{"formula": "lithium bismuthate (LiBiO3)", "sg": "R-3c", "case": "in the LiNbO3 lattice", "xc": "mBJ", "reciprocal of the direction-averaged inverse hole effective mass [m₀]": 1.838}
{"formula": "GaBP2", "sg": "P3m1", "xc": "DFT-LDA", "remark": "doubtful: the gap is so narrow that the bands may be inverted", "reciprocal of the direction-averaged inverse hole effective mass [m₀]": 0.317}
{"formula": "MgZn4S4Se", "sg": "R3m", "xc": "AM05", "reciprocal of the direction-averaged inverse hole effective mass [m₀]": 0.410}
{"formula": "Al3Ta3N8", "sg": "Pm", "xc": "DFT (PBEsol)", "remark": "doubtful", "reciprocal of the direction-averaged inverse hole effective mass [m₀]": 1.351}
{"formula": "AuAlSSe", "sg": "Cc", "case": "in the AgAlSSe lattice", "xc": "DFT (PBE)", "reciprocal of the direction-averaged inverse hole effective mass [m₀]": 0.630}
{"formula": "TaNbSe2S2I4", "case": "freestanding sheet, in-plane uniaxial ε = +1.5%, ⊥ shortest lattice translation", "xc": "DFT (PBEsol)", "remark": "doubtful", "reciprocal of the direction-averaged inverse hole effective mass [m₀]": 1.486}
{"formula": "InGaAlP3", "sg": "Cc", "xc": "PBE+D3(BJ)", "reciprocal of the direction-averaged inverse hole effective mass [m₀]": 0.234}
{"formula": "14H-silicon carbide", "case": "ε_biax = -1.2% in the (0001) plane", "xc": "DFT (PBEsol)", "reciprocal of the direction-averaged inverse hole effective mass [m₀]": 0.747, "E_strain [meV atom⁻¹]": 6.330, "average in-plane stress (σxx + σyy)/2 (tensile > 0) [GPa]": -7.511, "lab value": "unstrained SiC (6H, P63mc): hole mass = 1 m_e (single overall value)"}
{"formula": "Ti3GeO8", "sg": "Cmmm", "case": "ε_biax = -2.4% in the (010) plane", "xc": "DFT (PBE)", "reciprocal of the direction-averaged inverse hole effective mass [m₀]": 2.231, "E_strain [meV atom⁻¹]": 23.20, "average in-plane stress (σxx + σyy)/2 (tensile > 0) [GPa]": -15.42}
{"formula": "Sc2PbSnO6", "sg": "R-3", "xc": "LAK", "reciprocal of the direction-averaged inverse hole effective mass [m₀]": 5.715}
{"formula": "Mg2ZrTiO6", "sg": "P4/mmm", "xc": "DFT (PBEsol)", "remark": "doubtful", "reciprocal of the direction-averaged inverse hole effective mass [m₀]": 1.624}
{"formula": "GeZrO3", "sg": "I4/m", "case": "at 0.5 GPa", "xc": "DFT (PBE)", "reciprocal of the direction-averaged inverse hole effective mass [m₀]": 1.604}